| Crystal | Space group | Functional | Mean distance between the tin site and the 3 closest atoms [angstrom] |
|---|---|---|---|
| Sn4Se3Te | Pm | rev-vdW-DF2 | 2.862 |